According to DFT-r2SCAN, Rb₂PdOSe (space group Imm2) has an effective mass of electrons of 0.97 m_0.
At the DFT (LDA) level, ZrTiNi₄Si₄ (space group Cmmm) shows a heat of formation of -0.77 eV/atom.
At the PET-OMAD-S (machine-learned potential) level, Si5C (space group P3m1) shows a min. optical phonon freq. at Γ (imag. as negative) of 93.88 1/cm.
According to DFT (LDA), MgPt₅ (space group Cmmm) (remark: doubtful: it includes the strain energy of another functional's geometry) has a heat of formation of -0.40 eV/atom.
At the DFT-HSE06 level, GaAl₂P₂As (space group I4̄m2) (uniaxially strained by +4.5% along [110], zero transverse strain) shows a calculated smallest valence-to-conduction band gap at the same k-point of 2.305 eV.
According to PBEsol+D3(BJ), ZnIn₂SnP₄ (space group I4̄2m) has a hole effective mass (harmonic mean over directions) of 0.145 m_0.
According to DFT-PBEsol, Cd₄Co (space group I4/m) has a min. optical phonon freq. at Γ (imag. as negative) of 57.91 1/cm.
According to DFT-PBEsol, Mg₂Hg₄Se₅S (space group Cm) (remark: doubtful: the gap is so narrow that the bands may be inverted) has an effective mass of electrons of 0.04 m_0.
At the DFT-PBEsol level, Mg₂TeO₅ (space group Cmcm) shows a low-frequency dielectric constant of 10.0.
According to DFT (LDA), 1T-PtSe2 (space group P-3m1) (+1.5% uniaxial strain along [11-20]) (remark: doubtful: it relaxed to a cell whose proportions differ from the given one's by over 8%) has an electronic density of states near the Fermi level (within about 0.2 eV) of 0.276 states/eV per atom, an average electron speed at the Fermi level of 4.767 10⁵ m/s, a strain energy of 1.977 meV atom⁻¹ and a uniaxial stress (+ tensile, − compressive) of 2.230 GPa.
At the DFT-r2SCAN level, SeO₃ (space group P6₃22) (remark: without LO-TO splitting) shows a highest-frequency Γ mode without LO–TO splitting of 660 1/cm.
At the DFT-PBEsol level, La₂Co₄Sb₃As (space group Amm2) shows a volume per atom of 19.0 Å^3/atom.
At the optPBE-vdW level, YLu2F3Br6 (space group C2/m) shows a volume per atom of 28.8 Å^3/atom.
According to DFT-PBEsol, K2Li4PSb (space group Pmm2) has an isotropic aggregate VS of 2.369 km/s and a θD from the mean sound velocity of 271.1 K.
According to PET-OMat-S (machine-learned potential), SrAuAg (space group P6̄m2) has a volume per atom of 26.7 Å^3/atom.
At the HSE12 level, GaAl₂BP₄ (space group R3m) shows a volume per atom of 18.2 Å^3/atom.
At the PET-OMAD-S (machine-learned potential) level, Ba2CuO2F (space group R-3m) shows a volume per atom of 21.2 Å^3/atom.
At the DFT-HSE06 level, Sr₄As₂ClBr (space group P2/m) (+1% (100) biaxial strain) shows a calculated smallest valence-to-conduction band gap at the same k-point of 2.062 eV.
According to DFT-r2SCAN, Cs₂OsO₂F₄ (space group C2/m) (uniaxial strain ε = +1.2% along [001]) has a lattice parameter a of 10.64 Å, a b-axis length of 6.349 Å, a c lattice constant of 5.046 Å, a calculated density of 5.496 g/cm^3, an average nearest-neighbor distance of 2.156 Å and a smallest first-neighbour distance of oxygen of 1.737 Å.
According to DFT-HSE06, BAl₃N₂As₂ (space group P3m1) has a min. optical phonon freq. at Γ (imag. as negative) of -329.3 1/cm.
At the DFT (LDA) level, Ta₃ZrW₂ (space group P4/mmm) (uniaxial strain ε = +1% along [001]) shows a volume per atom of 17.3 Å^3/atom.
According to DFT-PBEsol, BaAu₂O₂ (space group I4₁/amd) has a stiffness matrix element C33 of 172.1 GPa, a stiffness matrix element C44 of 1.69 GPa and a Voigt-Reuss-Hill Poisson ratio ν_VRH of 0.436.
At the DFT-HSE06 level, Ti₂InN (space group R3̄m) (at the lattice parameters of Hf₂InN) (remark: without LO-TO splitting) shows a highest-frequency Γ mode without LO–TO splitting of 517 1/cm.
At the DFT-PBEsol level, Ga₃AlAs₂Sb₂ (space group Cmm2) shows a polycrystalline shear modulus in the Voigt-Reuss-Hill approximation of 34.80 GPa, a Hill Young's modulus EH of 87.33 GPa, a Voigt-Reuss-Hill Poisson ratio ν_VRH of 0.255, an empirically predicted hardness HV of 5.255 GPa, a vL (polycrystal) of 4.554 km/s and an isotropic aggregate VS of 2.613 km/s.